Simulation summary

DFT (PBEsol) predicts that BaCa2Ta3O9 (P-3m1) (remark: doubtful: the cell and its end members may not have kept one structure) has an energy of mixing from BaTaO3 and CaTaO3 in the Pm-3m structure of 1.131 meV/atom.